{"formula": "gas-phase dissociation TaCl4(OiPr) → TaCl4 + OiPr", "xc": "B2GP-PLYP-D3(BJ)//ωB97X-D3(BJ)", "remark": "not checked against measurements", "bond dissociation energy at 0 K [eV]": 4.45}
{"formula": "dissociation of RuCl2(CO)4 into RuCl(CO)4 and Cl in the gas phase", "xc": "ωB97M-V//ωB97X-D3(BJ)", "remark": "not checked against measurements", "bond dissociation energy at 0 K [eV]": 3.20}
{"formula": "dissociation of GaHFCl into GaHF and Cl in the gas phase", "xc": "B2GP-PLYP-D3(BJ)//ωB97X-D3(BJ)", "remark": "not checked against measurements", "bond dissociation energy at 0 K [eV]": 4.32}
{"formula": "dissociation of AsBr3 into AsBr2 and Br in the gas phase", "xc": "B2GP-PLYP-D3(BJ)//ωB97X-D3(BJ)", "remark": "not checked against measurements", "bond dissociation energy at 0 K [eV]": 2.52}
{"formula": "gas-phase dissociation GaMe2Et → GaMe2 + C2H5", "xc": "CCSD(T)//ωB97X-D3(BJ)", "remark": "not checked against measurements", "bond dissociation energy at 0 K [eV]": 3.08}
{"formula": "the gas-phase dissociation ZrCpMe2 → ZrCpMe + CH3", "xc": "ωB97M-V//ωB97X-D3(BJ)", "remark": "not checked against measurements", "bond dissociation energy at 0 K [eV]": 3.06}
{"formula": "dissociation of CH2FCl into CHFCl and H in the gas phase", "xc": "PBE0-D3(BJ)//ωB97X-D3(BJ)", "remark": "not checked against measurements", "bond dissociation energy at 0 K [eV]": 4.01}
{"formula": "dissociation of AlH(CF3) into Al(CF3) and H in the gas phase", "xc": "CCSD(T)//ωB97X-D3(BJ)", "remark": "not checked against measurements", "bond dissociation energy at 0 K [eV]": 1.82}
{"formula": "gas-phase InH2(OH) fragmentation yielding InH2 and OH", "xc": "r²SCAN-D4//ωB97X-D3(BJ)", "remark": "not checked against measurements", "bond dissociation energy at 0 K [eV]": 3.81}
{"formula": "gas-phase dissociation Ga(C5Me5)Me2 → Ga(C5Me5)Me + CH3", "xc": "PBE0-D3(BJ)//ωB97X-D3(BJ)", "remark": "not checked against measurements", "bond dissociation energy at 0 K [eV]": 2.94}
{"formula": "gas-phase dissociation Al(nPr)Cl → AlCl + nPr", "xc": "r²SCAN-D4//ωB97X-D3(BJ)", "remark": "not checked against measurements", "bond dissociation energy at 0 K [eV]": 1.39}
{"formula": "gas-phase Ru(C2H4)(CO)4 fragmentation yielding Ru(CO)4 and C2H4", "xc": "PBE0-D3(BJ)//ωB97X-D3(BJ)", "remark": "not checked against measurements", "bond dissociation energy at 0 K [eV]": 1.24}
{"formula": "loss of one Sn atom from Sn(NH2) to give NH2 in the gas phase", "xc": "PBE0-D3(BJ)//ωB97X-D3(BJ)", "remark": "not checked against measurements; an atom's spin-orbit lowering may be too small", "bond dissociation energy at 0 K [eV]": 2.97}
{"formula": "the gas-phase dissociation GeCl3(StBu) → GeCl3 + StBu", "xc": "ωB97M-V//ωB97X-D3(BJ)", "remark": "not checked against measurements", "bond dissociation energy at 0 K [eV]": 3.08}
{"formula": "gas-phase dissociation Ni(CO)3(PMe3) → Ni(CO)3 + PMe3", "xc": "PBE0-D3(BJ)//ωB97X-D3(BJ)", "remark": "not checked against measurements", "bond dissociation energy at 0 K [eV]": 1.46}
{"formula": "dissociation of NbF4Cl into NbF4 and Cl in the gas phase", "xc": "PBE0-D3(BJ)//ωB97X-D3(BJ)", "remark": "not checked against measurements", "bond dissociation energy at 0 K [eV]": 3.59}